Computed values

[r²SCAN+rVV10] TlPO4 (I-4): formation energy = -1.71 eV/atom
[r²SCANh] Ba4BiO2Br (P4mm): volume = 32.4 Å³/atom